{"formula": "Si dangling bond (three O back bonds) near the SiO2/Si(001) interface (model 3)", "case": "at a depth of 3.6 Å in amorphous SiO2 from interface 2", "xc": "hybrid DFT (HSE06)", "remark": "one site in one model; this method missed its lab check", "thermodynamic transition level ε(+1/0) relative to the Si valence band maximum [eV]": 0.08, "thermodynamic transition level (+1/0), energy below the conduction band minimum of Si [eV]": 1.05, "(+1/0) charge transition level above the a-SiO2 VBM [eV]": 4.00, "E_CBM(a-SiO2) − ε(+1/0) [eV]": 3.47}
{"formula": "near-interfacial nitrogen vacancy in the Si4O5N2/Si(001) system", "case": "d = 0.1 Å from interface 2 into a-Si4O5N2, local coordination 3 × Si", "xc": "DFT (r2SCAN)", "remark": "one site in one model; a metastable level in HSE06; the defect moves or rebonds away from this site; the same calculation in HSE06 missed its lab check", "thermodynamic transition level ε(+1/0) relative to the Si valence band maximum [eV]": 0.76}
{"formula": "H interstitial near the interfaces of a HfO2/SiO2/Si(001) gate stack", "case": "d = 0.2 Å into a-SiO2 from interface #1, Si(001) (upper face)/SiO2, CN = 2 (to Si) for q = +1, CN = 1 (to Si) for q = -1", "xc": "TASK", "remark": "one site in one model; its depth differs with its charge; the same calculation in HSE06 missed its lab check", "thermodynamic transition level ε(+1/-1) relative to the Si valence band maximum [eV]": 0.47}
{"formula": "interstitial H near the Si(001)/Si3N4 interface", "case": "depth 1.6 Å in Si (interface 2), bonded to 2 Si in charge state +1 and to 1 Si in charge state -1", "xc": "TASK", "remark": "one site in one model; the same calculation in HSE06 missed its lab check", "thermodynamic transition level ε(+1/-1) relative to the Si valence band maximum [eV]": 0.93}